formula; symmetry; theory; result
AgNO3; R3m; r2SCAN; "density-of-states mass of conduction electrons 1.2 mₑ; N_C (300 K) 3.2e+19 cm^-3; gap to the next-higher conduction band 3.20 eV; m_h 2.5 mₑ; m_dh* 6.6 mₑ; effective density of states at the valence band edge at 300 K 4.3e+20 cm^-3"
monoclinic Br5 La1 Sr1; P21/m; r2SCAN+rVV10 shifted to the HSE06 gap; "589 nm refractive index along an indicatrix axis inclined at 37° to a 1.91; refractive index at 589 nm for light polarized along b 1.91; refractive index (589 nm, 35° from c) 1.93"